First-principles data

Bi2Sb4SeTe8 (Cm), sheet, 1 layer by HSE06+D3 (remark: doubtful) -> electron affinity χ 4.17 eV
LaYO$_3$ (lanthanum yttriate) (P6/mmm, no. 191), (10$\bar{1}$1) facet, 16.2 Å thick film by PBEsol -> electron affinity χ 1.93 eV
Rb2LiIrH6 (P-3m1), (11-20) surface, 5.9 Å film by HSE06 -> electron affinity χ 1.27 eV
SnGe$_2$SeTe$_2$ (Cm, no. 8), (010) facet, 4.2 Å thick film by LDA -> electron affinity χ 4.14 eV
TiSiC$_2$ (R3m, no. 160), (11$\bar{2}$0) facet, 6.3 Å thick film by PBEsol (remark: doubtful: the cells may differ in a second way, such as a distortion that only some of them made, so their differences needn't come from the stated change) -> electron affinity χ 3.97 eV
CsRb4Br5 (I4/mmm), (110) surface, 3.5 Å film by PBEsol -> electron affinity χ 1.44 eV
Cs$_2$AsF$_5$ (I4mm, no. 107), (100) facet, 13.2 Å thick film by HSE06 -> electron affinity χ 1.17 eV
La$_2$NSeF (C2/m, no. 12), (110) facet, 7.6 Å thick film by r²SCAN (remark: doubtful: the cells may differ in a second way, such as a distortion that only some of them made, so their differences needn't come from the stated change) -> electron affinity χ 1.41 eV
Bi2S2Se, As substituting for Se in a sheet, 1 in 7 by HISS -> electron affinity χ 6.43 eV
CaYSe$_2$F (P4/nmm, no. 129), (100) facet, 7.9 Å thick film by r2SCAN+D3(BJ)-ATM -> electron affinity χ 3.77 eV
Tl2TiO3 (Pnma), (100) surface, 18.9 Å film by TASK -> electron affinity χ 1.21 eV
pyrite-type magnesium ditelluride, (110) facet, 12.4 Å thick film by r²SCAN -> electron affinity χ 3.83 eV
Tl$_2$PdClBr$_3$ (Amm2, no. 38), (010) facet, 15.2 Å thick film by PBEsol -> electron affinity χ 4.10 eV
MgHg$_4$STe$_4$ (I$\bar{4}$m2, no. 119), (100) facet, 9.1 Å thick film by PBEsol -> electron affinity χ 4.51 eV
Tl2HgSe2 (Pbam), (010) surface, 5.7 Å film by r²SCAN -> electron affinity χ 3.58 eV
hexagonal lanthanum tribromide (P6$_3$/m, no. 176), (0001) facet, 11.1 Å thick film by sX-LDA -> electron affinity χ 3.19 eV